First-principles data

monoclinic ZrTiN2O in Cm by GLLB-SC -> calculated band gap 2.6 eV